DFT results

| Crystal | Symmetry | Case | Functional | Remark | Work function [eV] |
|---|---|---|---|---|---|
| VSSe | P3m1, no. 156 | 2D sheet, 2L | PBE+D3(BJ) | doubtful | 4.92 |
| InAlN2 | R-3m | (10-10) surface, 5.4 Å film | HSE | doubtful: the step to a band edge, which was taken from another method's bands, may not hold here | 4.34 |
| IrCoGeSi | P21 | (001) surface, 9.4 Å film | GGA-PBEsol | - | 4.81 |
| ordered Pt2Ge0.5Si0.5 | C2/m, no. 12 | (100) facet, t_film = 13.3 Å | r²SCAN+SOC | - | 5.02 |